Simulation summary

When a surface Ru atom (bonded to 9 Ru, and to F of the adsorbate; 1.2 Å below the adsorbate-free surface's top heavy atom; one of 2 alike) beside intact adsorbed WF6 on Ru(0001), with a quarter layer of O in hcp hollows (2×2) (coverage 0.99 per nm²) is calculated with RPBE ΔSCF on r²SCAN+rVV10 geometries (remark: its lab check passed, but had no case like this; partly dissociated, with a bond stretched by over 18%; a bond of the surface opens), the binding energy Eb of the ruthenium 3d5/2 level with respect to the Fermi energy after calibration to one experimental line is 279.89 eV and the Ru 3d5/2 relative binding energy (substrate line set to zero) is -0.10 eV.